Calculated properties

At the r2SCAN+rVV10 level, the band of the antisymmetric Mo-Cl stretch of Cl bonded to Mo (one mode per cell) at the reacting site after the step O-MoCl4* + AlEt3 → O-MoEtCl3* + AlEt2Cl (earlier: MoCl5 binds at O-H and loses Cl as HCl) on alpha-cristobalite SiO2 (101) surface carrying 4.9 × 10¹⁴ single silanols/cm² (slab model with a cell area of 1.6 nm²) (remark: the product may have lower forms) shows an average interatomic distance in the bonds that stretch of 2.296 Å and a longitudinal interatomic force constant (Cartesian IFC) of the bond of 10.7 eV/Å².